- LaYAl2O6 (I-42m): PBE electron effective mass 0.66 m0